First-principles data

- PbCr2I6 in C2/m: r²SCAN+rVV10 maximum local spin moment 3.825 μB
- rock-salt AlP: GGA-PBEsol (remark: doubtful) DOS within ~0.4 eV of E_F 0.302 states/eV per atom